Simulation summary

Pt8Al21 (space group I41/a); optB88-vdW//rev-vdW-DF2 (remark: not checked against measurements); ΔGf(200 °C), harmonic approximation -0.763 eV atom⁻¹; ΔGf(300 °C), harmonic approximation -0.760 eV atom⁻¹; ΔGf(400 °C), harmonic approximation -0.756 eV atom⁻¹
amorphous indium zinc oxide with an atomic In:Zn ratio of 1:3, Zn atom (bonded to 4 O; 3.12 Å from the defect) at an O vacancy (charge +2; the missing O was bonded to 1 In and 3 Zn; nearest metals Zn at 1.7 Å, In at 2.0 Å, Zn at 2.6 Å, Zn at 3.1 Å and Zn at 3.2 Å); r²SCAN (remark: not checked against measurements; a learned potential made the glass; without the cell's charged background, about 0.2 eV higher per unit of positive charge; with the core hole its sign may differ); initial-state Zn 1s core-level binding energy shift relative to the Zn average in the defect-free film 0.09 eV; Zn 1s binding energy shift without final-state effects, relative to the same atom in the absence of the defect 0.07 eV
the gas-phase dissociation Mo(EtCp)(CO)(NO) → Mo(EtCp)(CO) + NO; r2SCAN-D4//ωB97X-D3(BJ) (remark: not checked against measurements); bond dissociation energy D_0 3.74 eV
free pair of neutral manganese and barium atoms, lowest state found, referenced to the free atoms; scalar-relativistic LDA (remark: not checked against measurements); pair potential V(r) at r = 0.7 Å 647.4 eV; pair potential V(r) at r = 0.8 Å 396.4 eV; pair potential V(r) at r = 0.9 Å 240.9 eV; pair potential V(r) at r = 1 Å 146.6 eV; pair potential V(r) at r = 1.1 Å 91.46 eV; pair potential V(r) at r = 1.2 Å 58.15 eV
CaF2-type CoSi2, Al–vacancy pair moving on the Co sublattice, path: the lowest for long-range travel; GGA-PBEsol (remark: a rival form or path lies close; not checked against measurements); migration energy Em at ΔV/V0 = -1.5% (hydrostatic) 2.972 eV; migration energy Em at ΔV/V0 = +1.5% (hydrostatic) 2.814 eV; lowest migration barrier over all orientations under -2% biaxial strain in the (001) plane 2.834 eV; lowest migration barrier over all orientations under +2% biaxial strain in the (001) plane 2.699 eV; diffusion barrier for the most favourable orientation under uniaxial [100] loading, strain -1% 2.876 eV; diffusion barrier for the most favourable orientation under uniaxial [100] loading, strain +1% 2.846 eV
amorphous InGaZnO4, O atom (neighbours Ga at 1.82 Å (which has 4 O), Ga at 1.86 Å (4 O), In at 2.23 Å (6 O); 2.54 Å from the defect) at an O vacancy holding one H (charge +1; as H on metal; the missing O was bonded to 1 In, 1 Ga and 2 Zn; nearest metals Ga at 2.0 Å, Zn at 2.2 Å, Zn at 2.4 Å, In at 3.0 Å and Ga at 3.1 Å); LAK ΔSCF on r2SCAN geometries (remark: not checked against measurements; a learned potential made the glass; without the cell's charged background, about 0.2 eV higher per unit of positive charge); O 1s core-level shift (CLS) from the mean O binding energy in the pristine film 0.54 eV
molybdenite (MoS2) (space group P63/mmc), C_{S}–H_{i}, 2H stacking, experimental cell dimensions, defect charge -1, trigonal C3v configuration; GGA-PBEsol; H-C bond distance at the defect site 1.103 Å
(2×1) phase of H-covered Si(001), reaction SiH4(g) + H* → SiH3* + H2(g) (exchange with a surface group; the two bonds swap partners) at a surface Ge atom next to Ge, 2.36 nm² supercell; transition-state theory on ωB97M-V//r2SCAN+rVV10 (remark: not checked against measurements); base-10 logarithm of the per-site rate (s⁻¹, per free site) of barrier crossing from the gas at 1 Torr and 400 °C -15.0; base-10 logarithm of the per-site rate (s⁻¹, per free site) of barrier crossing from the gas at 1 Torr and 600 °C -10.7; base-10 logarithm of the per-site rate (s⁻¹, per free site) of barrier crossing from the gas at 1 Torr and 800 °C -7.9; base-10 logarithm of the per-site rate (s⁻¹, per free site) of barrier crossing from the gas at 1 Torr and 1000 °C -6.0; log10(k/s⁻¹) from the adsorbed state at 400 °C -7.9